Simulation summary

Q: What does PBEsol give for Fe6 Ge4 Zr1 [R-3m, No. 166] (remark: not the ground state)?
A: The electronic density of states near the Fermi level (within about 0.4 eV) is 1.064 states/eV per atom, the spin polarization P close to the Fermi level is -35.01 %, the VRH shear modulus G is 73.21 GPa, the VRH Young's modulus is 191.2 GPa, the second-order elastic constant C11 is 307.9 GPa and the second-order elastic constant C12 is 132.5 GPa.

Q: What does r²SCAN+rVV10 give for a neutral native N interstitial in N1 Sc2 Ti1 Zn1 [P4/mmm, No. 123] (cell size N_atoms = 30)?
A: The electronic density of states near the Fermi level (within about 0.4 eV) is 0.456 states/eV per atom.

Task: estimate the LDA result for N at the B position in AlB2-type ScB2 (sublattice concentration 1/16).
Answer: electronic density of states near the Fermi level (within about 0.4 eV) 0.279 states/eV per atom

Task: estimate the HSE06 result for neutral Ba on the Ca site in Ba5 Ca1 [Amm2, No. 38] (cell size N_atoms = 36).
Answer: electronic density of states near the Fermi level (within about 0.4 eV) 1.371 states/eV per atom

Task: estimate the N12 result for La substituting for Sr (3-fold site) in Sr5Pd2In [Fmmm] (1 in 20).
Answer: electronic density of states near the Fermi level (within about 0.4 eV) 0.659 states/eV per atom

Q: What does LAK give for a neutral native Al interstitial in Al3 Ir2 [P-3m1, No. 164] (cell size N_atoms = 45)?
A: The electronic density of states near the Fermi level (within about 0.4 eV) is 0.442 states/eV per atom.

Task: estimate the vdW-DF-cx result for Al5 Zn1 [P2/m, No. 10].
Answer: electronic density of states near the Fermi level (within about 0.4 eV) 0.356 states/eV per atom

Q: What does SOGGA give for Ti substituting for Nb (site 3 of 3) in NbSe2 [P-6m2] (1 in 12)?
A: The electronic density of states near the Fermi level (within about 0.4 eV) is 0.731 states/eV per atom, the spin polarization P close to the Fermi level is 1.96 % and the largest single-site spin moment (m_max) is 0.319 μ_B.

Task: estimate the HSEsol result for a neutral Ti-on-Nb antisite in TiNbWRu [Pmmm] (32-atom cell).
Answer: electronic density of states near the Fermi level (within about 0.4 eV) 0.525 states/eV per atom

Q: What does r²SCAN+D3(BJ)-ATM give for a neutral Zn-site vacancy (5-fold site) in Ga5 Sr2 Zn3 [P-4m2, No. 115] (cell size N_atoms = 30)?
A: The electronic density of states near the Fermi level (within about 0.4 eV) is 0.352 states/eV per atom.

Q: What does PBEsol give for Sc at a substitutional site in body-centered cubic V (sublattice concentration 1/32)?
A: The electronic density of states near the Fermi level (within about 0.4 eV) is 1.619 states/eV per atom.

Q: What does r²SCAN+SOC give for neutral C at an interstitial site in Ag1 Ba2 Cu1 [P-1, No. 2] (cell size N_atoms = 32)?
A: The electronic density of states near the Fermi level (within about 0.4 eV) is 0.691 states/eV per atom.